Calculations on Ag2InSn (No. 156) ((0001) biaxial strain, ε = +1.6%) with PBEsol (remark: doubtful) yield a density of states within about 0.2 eV of the Fermi energy of 0.372 states/eV per atom and an E_strained − E_unstrained of 3.510 meV/atom.

Calculations on Cd3SeTe2 (P-3m1) with PBEsol yield a density of states within about 0.2 eV of the Fermi energy of 0.339 states/eV per atom, a VRH shear modulus G of 24.74 GPa, an aggregate Young's modulus Y (VRH) of 65.39 GPa, a c11 of 91.00 GPa, a c12 of 44.19 GPa and a c13 of 47.64 GPa.